{"formula": "Pb5C3Ge2", "sg": "P3m1, no. 156", "xc": "PBEsol", "density of states within about 0.2 eV of the Fermi level [states/eV per atom]": 0.265}